{"compound": "orthorhombic GaAlAsSb", "space_group": "Pmm2, #25", "method": "DFT-LDA", "shear modulus (Hill average) [GPa]": 37.34, "Young's modulus (Hill average) [GPa]": 93.66}
{"compound": "monoclinic ordered Ge0.5Si0.5O2", "space_group": "C2, #5", "method": "rigid-ion Morse (force field)", "volume [Å³ per atom]": 17.6}
{"compound": "orthorhombic ZrSiCSn", "space_group": "Pmm2, #25", "method": "r2SCAN meta-GGA", "density of states within about 0.2 eV of the Fermi level [states/eV per atom]": 0.605, "mean Fermi velocity [10⁵ m/s]": 3.789}
{"compound": "triclinic RbCdGeAs2", "space_group": "P-1, #2", "system": "-3.6% axial strain along [100] at fixed cross-section", "method": "GGA-PBE", "energy relative to the unstrained cell [meV/atom]": 3.594, "uniaxial stress, positive in tension [GPa]": -1.083}